Computed values

Q: What does RPBE on rescaled r2SCAN geometries give for a free-standing wire, 0.75 nm across and running along [001], of Al<sub>3</sub>Ti [I4/mmm] (D022 structure, 24 atoms per repeat, as Al18Ti6, 300 K, current along the wire) (remark: not checked against measurements; partly reconstructed from the ideal cut; very sensitive to the Fermi level)?
A: The ballistic Landauer conductance is 1.00 G₀, the Sharvin conductance per unit cross section G<sub>Sh</sub>/A is 0.172 ×10¹⁵ S/m², the ballistic conductance per unit area relative to bulk is 0.353, the σ/σ<sub>bulk</sub> (same constant τ) is 0.168 and the relative contribution of the majority spin channel to the total ballistic conductance is 29 %.

Task: estimate the r²SCAN result for a free-standing wire, 0.41 nm across and running along [001], of HfSi<sub>2</sub> [Cmcm] (3 atoms per repeat, as HfSi2, 300 K, current along the wire) (remark: not checked against measurements; magnetic here, unlike the bulk, perhaps spuriously; functionals differ widely on its moments; another spin state competes; very sensitive to the Fermi level).
Answer: ballistic Landauer conductance 1.26 G₀, Sharvin conductance per unit cross section G<sub>Sh</sub>/A 0.733 ×10¹⁵ S/m², ballistic conductance per unit area relative to bulk 1.76, σ/σ<sub>bulk</sub> (same constant τ) 0.983 and relative contribution of the majority spin channel to the total ballistic conductance 60 %

Task: estimate the PBEsol on rescaled r2SCAN geometries result for a free-standing wire, 0.45 nm across and running along [001], of Pt<sub>2</sub>Si [I4/mmm] (6 atoms per repeat, as Pt4Si2, 300 K, current along the wire) (remark: not checked against measurements; partly reconstructed from the ideal cut; gapped, so only thermal carriers conduct and the value is very unsure).
Answer: ballistic Landauer conductance 0.396 G₀, Sharvin conductance per unit cross section G<sub>Sh</sub>/A 0.198 ×10¹⁵ S/m², ballistic conductance per unit area relative to bulk 0.198 and σ/σ<sub>bulk</sub> (same constant τ) 0.0700

Q: What does PBEsol on rescaled r2SCAN geometries give for a free-standing wire, 0.49 nm across and running along [001], of SiTa<sub>2</sub> [I4/mcm] (6 atoms per repeat, as Ta4Si2, 300 K, current along the wire) (remark: not checked against measurements; run without spin, though it may be magnetic)?
A: The ballistic conductance G with a rigid -0.2 eV shift of the Fermi level is 2.57 G₀, the ballistic conductance G with a rigid -0.1 eV shift of the Fermi level is 2.81 G₀, the ballistic conductance G with a rigid +0.1 eV shift of the Fermi level is 1.07 G₀ and the ballistic conductance G with a rigid +0.2 eV shift of the Fermi level is 2.44 G₀.

Task: estimate the r²SCAN result for a free-standing wire, 1.47 nm across and running along [100], of AlOs [Pm-3m] (38 atoms per repeat, as Al19Os19, 300 K, current along the wire) (remark: not checked against measurements; magnetic here, unlike the bulk, perhaps spuriously; functionals differ widely on its moments).
Answer: ballistic conductance G with a rigid -0.2 eV shift of the Fermi level 21.6 G₀, ballistic conductance G with a rigid -0.1 eV shift of the Fermi level 18.8 G₀, ballistic conductance G with a rigid +0.1 eV shift of the Fermi level 17.3 G₀ and ballistic conductance G with a rigid +0.2 eV shift of the Fermi level 15.6 G₀

Task: estimate the PBEsol + non-self-consistent spin-orbit coupling on rescaled r2SCAN geometries result for a free-standing wire, 0.78 nm across and running along [110], of NW<sub>2</sub> [I4<sub>1</sub>/amd] (24 atoms per repeat, as W16N8, 300 K, current along the wire) (remark: not checked against measurements; partly reconstructed from the ideal cut; functionals differ widely on its moments; its moments gain little, and may vanish with more k-points; run without spin, though it may be magnetic).
Answer: ballistic conductance G with a rigid -0.2 eV shift of the Fermi level 1.75 G₀, ballistic conductance G with a rigid -0.1 eV shift of the Fermi level 1.87 G₀, ballistic conductance G with a rigid +0.1 eV shift of the Fermi level 1.60 G₀ and ballistic conductance G with a rigid +0.2 eV shift of the Fermi level 1.97 G₀

Task: estimate the PBEsol on rescaled r2SCAN geometries result for a free-standing 0.94 nm diameter [111] nanowire of OsSi [Pm-3m] (28 atoms per repeat, as Os14Si14, 300 K, current along the wire) (remark: not checked against measurements).
Answer: ballistic conductance G with a rigid -0.2 eV shift of the Fermi level 6.91 G₀, ballistic conductance G with a rigid -0.1 eV shift of the Fermi level 7.37 G₀, ballistic conductance G with a rigid +0.1 eV shift of the Fermi level 5.63 G₀ and ballistic conductance G with a rigid +0.2 eV shift of the Fermi level 4.12 G₀

Q: What does RPBE on rescaled r2SCAN geometries give for a free-standing wire, 0.61 nm across and running along [10-10], of Al<sub>3</sub>Ni<sub>2</sub> [P-3m1] (15 atoms per repeat, as Al9Ni6, 300 K, current along the wire) (remark: not checked against measurements; very sensitive to the Fermi level)?
A: The ballistic conductance G with a rigid -0.2 eV shift of the Fermi level is 4.04 G₀, the ballistic conductance G with a rigid -0.1 eV shift of the Fermi level is 2.68 G₀, the ballistic conductance G with a rigid +0.1 eV shift of the Fermi level is 3.60 G₀ and the ballistic conductance G with a rigid +0.2 eV shift of the Fermi level is 3.39 G₀.

Q: What does r²SCAN give for a free-standing wire, 0.64 nm across and running along [110], of AlSc [Pm-3m] (8 atoms per repeat, as Al4Sc4, 300 K, current along the wire) (remark: not checked against measurements; magnetic here, unlike the bulk, perhaps spuriously; another spin state competes)?
A: The ballistic conductance G with a rigid -0.2 eV shift of the Fermi level is 2.89 G₀, the ballistic conductance G with a rigid -0.1 eV shift of the Fermi level is 2.76 G₀, the ballistic conductance G with a rigid +0.1 eV shift of the Fermi level is 2.46 G₀ and the ballistic conductance G with a rigid +0.2 eV shift of the Fermi level is 2.33 G₀.

Task: estimate the RPBE on rescaled r2SCAN geometries result for a free-standing wire, 1.56 nm across and running along [2-1-10], of NTa [P-6m2] (52 atoms per repeat, as Ta26N26, 300 K, current along the wire) (remark: not checked against measurements).
Answer: ballistic conductance G with a rigid -0.2 eV shift of the Fermi level 11.2 G₀, ballistic conductance G with a rigid -0.1 eV shift of the Fermi level 11.7 G₀, ballistic conductance G with a rigid +0.1 eV shift of the Fermi level 10.3 G₀ and ballistic conductance G with a rigid +0.2 eV shift of the Fermi level 9.65 G₀

Q: What does r²SCAN give for a free-standing wire, 1.05 nm across and running along [010], of IrSi [Pnma] (20 atoms per repeat, as Ir10Si10, 300 K, current along the wire) (remark: not checked against measurements; magnetic here, unlike the bulk, perhaps spuriously; functionals differ widely on its moments; its moments gain little, and may vanish with more k-points)?
A: The ballistic Landauer conductance is 5.29 G₀, the Sharvin conductance per unit cross section G<sub>Sh</sub>/A is 0.471 ×10¹⁵ S/m², the ballistic conductance per unit area relative to bulk is 0.691, the σ/σ<sub>bulk</sub> (same constant τ) is 0.317 and the relative contribution of the majority spin channel to the total ballistic conductance is 60 %.

Task: estimate the RPBE on rescaled r2SCAN geometries result for a free-standing wire, 0.78 nm across and running along [100], of Mo<sub>3</sub>Si [Pm-3n] (16 atoms per repeat, as Mo12Si4, 300 K, current along the wire) (remark: not checked against measurements).
Answer: ballistic Landauer conductance 5.45 G₀, Sharvin conductance per unit cross section G<sub>Sh</sub>/A 0.870 ×10¹⁵ S/m², ballistic conductance per unit area relative to bulk 1.08, σ/σ<sub>bulk</sub> (same constant τ) 0.642 and relative contribution of the majority spin channel to the total ballistic conductance 46 %